Ti2Fe2RhPdAl2 (P-4m2); PET-OMat-S (machine-learned potential); G_VRH 82.55 GPa; Young's modulus (Voigt–Reuss–Hill average) 215.0 GPa; C11 298.3 GPa; C12 104.6 GPa; C13 141.0 GPa; C33 259.7 GPa
Ti3VAl2N2 (P-3m1), 0% unlike-species pairs, P-3m1 ordering; r2SCAN; DOS near EF (about ±0.4 eV) 0.462 states/eV per atom; E − E(P3m1 ordering) -3.183 meV/atom
NbPdNO (P4/nmm); PBEsol; DOS near EF (about ±0.2 eV) 0.545 states/eV per atom
Co3Al4 (I4/mmm); PBEsol; DOS near EF (about ±0.2 eV) 0.667 states/eV per atom; spin polarization near the Fermi level -32.60 %; largest local spin magnetic moment μ_spin 0.952 μ_B; magneto-crystalline anisotropy energy per atom (positive values indicate an easy axis) -0.063 meV/atom; Ku -0.820 MJ/m³; orbital part of the moment on the most strongly magnetic element 0.039 μ_B